{"formula": "(111)-oriented monoclinic ZrTi4N surface", "sg": "C2/c", "xc": "r2SCAN", "γ_surf [J/m2]": 2.19}
{"formula": "(012)-oriented orthorhombic LaNbN2 surface", "sg": "Pnma", "xc": "r2SCAN", "γ_surf [J/m2]": 1.47}
{"formula": "(110)-oriented tetragonal HgInAlS4 surface", "sg": "I-4", "xc": "r2SCAN+rVV10", "remark": "perhaps lowered by a distortion", "γ_surf [J/m2]": 0.68}
{"formula": "(211)-oriented tetragonal CdSb2 surface", "sg": "I4_122", "xc": "r2SCAN+rVV10", "γ_surf [J/m2]": 0.50}
{"formula": "(10-1)-oriented monoclinic Zr3ZnGa3 surface", "sg": "C2/m", "xc": "r2SCAN", "γ_surf [J/m2]": 1.83}
{"formula": "In7Te10", "sg": "R32", "case": "(11-20) surface", "xc": "r2SCAN", "γ_surf [J/m2]": 0.19}
{"formula": "(201)-oriented monoclinic AlSbI6 surface", "sg": "P2_1/m", "xc": "r2SCAN+rVV10", "remark": "perhaps lowered by a distortion", "γ_surf [J/m2]": 0.09}
{"formula": "HoMgCd", "sg": "P-62m", "case": "(11-20) surface", "xc": "r2SCAN", "γ_surf [J/m2]": 1.09}
{"formula": "(001)-oriented tetragonal Sc3MgRu2 surface", "sg": "P4/mmm", "xc": "PBEsol", "γ_surf [J/m2]": 0.83}
{"formula": "(301)-oriented orthorhombic BaLaCuS3 surface", "sg": "Pnma", "xc": "r2SCAN+rVV10", "γ_surf [J/m2]": 0.75}
{"formula": "ZrCuSiAs", "sg": "P4/nmm", "case": "(113) surface", "xc": "r2SCAN+rVV10", "γ_surf [J/m2]": 1.76}
{"formula": "(101)-oriented tetragonal MoZnAl2 surface", "sg": "I4/mmm", "xc": "r2SCAN", "γ_surf [J/m2]": 2.14}
{"formula": "(100)-oriented cubic LaCu3Ru4O12 surface", "sg": "Im-3", "xc": "r2SCAN", "γ_surf [J/m2]": 1.44}
{"formula": "CaCu6As2", "sg": "P4/mmm", "case": "(001) surface, another cut", "xc": "r2SCAN", "γ_surf [J/m2]": 0.83}
{"formula": "(011)-oriented orthorhombic Tb2Ni2Sn surface", "sg": "Immm", "case": "no spin", "xc": "r2SCAN", "γ_surf [J/m2]": 1.34}
{"formula": "(10-13)-oriented trigonal Ta4MoC4 surface", "sg": "P3m1", "xc": "r2SCAN", "γ_surf [J/m2]": 1.84}
{"formula": "(201)-oriented monoclinic Cu3Ga3Te4Se2 surface", "sg": "C2", "xc": "r2SCAN+rVV10", "γ_surf [J/m2]": 0.57}
{"formula": "LiSrSb", "sg": "Pnma", "case": "(101) surface", "xc": "r2SCAN", "γ_surf [J/m2]": 0.67}
{"formula": "K2CuCl5", "sg": "Pnma", "case": "(100) surface", "xc": "r2SCAN+rVV10", "remark": "perhaps lowered by a distortion", "γ_surf [J/m2]": 0.25}
{"formula": "(11-20)-oriented hexagonal Ti2NiAl3 surface", "sg": "P6_3/mmc", "xc": "r2SCAN", "γ_surf [J/m2]": 1.96}
{"formula": "(1-21)-oriented triclinic Pd4Ag7Au surface", "sg": "P-1", "xc": "r2SCAN+rVV10", "γ_surf [J/m2]": 1.38}
{"formula": "(001)-oriented monoclinic Ca7Sc16TiSe32 surface", "sg": "C2/m", "xc": "r2SCAN", "remark": "may be polar", "γ_surf [J/m2]": 0.56}
{"formula": "MgZr3N4", "sg": "I4/mmm", "case": "(001) surface", "xc": "r2SCAN", "γ_surf [J/m2]": 1.46}
{"formula": "(110)-oriented tetragonal Cu9SbAs2S12 surface", "sg": "I-42m", "xc": "r2SCAN", "γ_surf [J/m2]": 0.36}